PET-MAD-S 1.6+D3(BJ) (machine-learned potential) predicts that Zn$_{2}$GeSe$_{4}$ (space group I-42m) has a V/N of 24.0 Å3/atom. PBE predicts that InNaO (space group P4/mmm) has a V/N of 17.5 Å3/atom. PBEsol gives ZrVSiGe (space group Pmm2) a V/N of 15.9 Å3/atom. MACE-MPA-0 (machine-learned potential) predicts that Ni$_{7}$Si$_{4}$ (space group P-6m2) has a V/N of 11.6 Å3/atom.